When the reaction Hf-O-H* + GaMe3 → Hf-O-GaMe2* + CH4 (next cycle's ligand exchange; following O-H* + HfCl4 → O-HfCl3* + HCl and then O-HfCl3* + H2O → O-HfCl2(OH)* + HCl and then O-HfCl2(OH)* + H2O → O-HfCl(OH)2* + HCl and then O-HfCl(OH)2* + H2O → O-Hf(OH)3* + HCl; the grafted Hf is bonded to one O and one OH of the surface) on α-cristobalite SiO2(101) with 4.9 single silanols per nm² (1.63 nm² cell) is calculated with transition-state theory on HSE06-D3(BJ)//r2SCAN+rVV10 (remark: r2SCAN+rVV10 missed its lab check on barriers), the lg(k/s⁻¹), adsorbed state → TS, at 300 °C is 5.8 and the lg(k/s⁻¹), adsorbed state → TS, at 400 °C is 6.7.

We ran transition-state theory on HSE06-D3(BJ)//r2SCAN+rVV10 with a CCSD(T) cluster correction on the reaction N-H* + GaMe3 → N-GaMe2* + CH4 (first ligand exchange) on (NH₂ + H)/Si(100)-(2×1) at one pair per dimer with all NH₂ along the same edge of the row (slab area 1.18 nm² per cell) (remark: r2SCAN+rVV10 missed its lab check on barriers) and found that its log10(kf/s⁻¹) at 300 °C starting from the adsorbed pre-reaction complex is 2.1 and its log10(kf/s⁻¹) at 400 °C starting from the adsorbed pre-reaction complex is 3.9.

When the reaction SiHCl3(g) → SiCl3* + H* (dissociative adsorption) at the two atoms of one dimer (bare Ge and bare Ge) on otherwise hydrogen-covered silicon (001)-(2×1) surface (periodic surface cell, 2.36 nm²) is calculated with transition-state theory on r2SCAN+rVV10 (remark: this method missed its lab check on barriers), the lg(k/s⁻¹), adsorbed state → TS, at 800 °C is 9.6 and the lg(k/s⁻¹), adsorbed state → TS, at 1000 °C is 10.0.

We ran transition-state theory on r2SCAN+rVV10 on the reaction Cl* + SiMe3* → SiMe3Cl (ligand's removal by a reducing agent's fragment; following SiMe3Cl → SiMe3* + Cl*; the grafted Si is bonded to three Co of the surface) on bare Co(0001) (0.84 nm² cell) (remark: not checked against measurements; the products lie above the transition state) and found that its log k (base 10, s⁻¹), 100 °C is -8.5, its log k (base 10, s⁻¹), 200 °C is -4.0, its log k (base 10, s⁻¹), 300 °C is -1.1 and its log k (base 10, s⁻¹), 400 °C is 0.9.